First-principles data

Compound & Symmetry & Theory & Remark & Energy of formation [eV/atom] \\
\hline
indium tin telluride (InSnTe) & No. 166 & vdW-DF2 & - & -0.2 \\
Ga$_{2}$Al$_{2}$PAs$_{3}$ & No. 156 & hybrid DFT (HSE06) & doubtful: it includes the strain energy of another functional's geometry & -0.6 \\